Computed values

Calculations on a freestanding sheet of monoclinic SnGeS$_2$Se$_2$ (#12) (thickness of 2 layers) with rev-vdW-DF2 yield an electron affinity of 5.90 eV. Calculations on the (11-20) surface of wurtzite GaAs (P63mc) (12.0 Å film) with DFT (PBEsol) yield an electron affinity of 3.95 eV. Measurements on GaAs (F-43m) find an electron affinity of 4.07 eV (p-type). Calculations on a freestanding sheet of GeCrTe$_3$ with revPBE yield an electron affinity of 4.49 eV. Calculations on a (100) thin film of HfO$_2$ (thickness t ≈ 9 Å) with DFT (LDA) yield an electron affinity of 2.08 eV. Calculations on tetragonal SnSiO$_4$ (110) (#141) (4.6 Å thin film) with DFT (PBE) yield an electron affinity of 6.12 eV. With DFT (PBEsol), we obtain for the (11-20) surface of Ga3AlAs4 (R3m) (10.0 Å film) an electron affinity of 4.37 eV. Calculations on orthorhombic SiGe (110) (#44) (H-capped slab of thickness 6.9 Å) with DFT (r2SCAN) yield an electron affinity of 3.28 eV. With PBE+D3, we obtain for a freestanding sheet of AlBN$_2$ an electron affinity of 1.37 eV. Calculations on a freestanding sheet of tetragonal SiS$_2$ (#137) (thickness of 2 layers) with DFT (LDA) yield an electron affinity of 4.29 eV. With DFT (PBE), we obtain for the (11-20) surface of TiSiC2 (R3m) (4.8 Å film) an electron affinity of 3.77 eV. Calculations on a sheet of 2H-SnS2 (P-3m1) (5 layers) with PBE0@PBE yield an electron affinity of 4.67 eV. Experimentally, SnS2 (P-3m1) has an electron affinity of 4.16 eV (single crystal, 300 K, slight surface contamination, possible band bending, XPS and IPES). With hybrid DFT (HSE06), we obtain for a freestanding sheet of WMoSe$_4$ an electron affinity of 3.54 eV. Calculations on tetragonal ScAlN$_2$ (110) (#123) (19.3 Å thin film) with DFT (LDA) yield an electron affinity of 3.02 eV. Calculations on the (0001) surface of hexagonal Na3P (P63/mmc) (8.8 Å film) with DFT (PBE) yield an electron affinity of 2.17 eV. Calculations on a (110) thin film of BaTe (thickness t ≈ 10 Å) with WC yield an electron affinity of 1.68 eV. With DFT (r2SCAN), we obtain for rhombohedral AlGaO$_3$ (11$\bar{2}$0) (#161) (9.7 Å thin film) an electron affinity of 4.36 eV.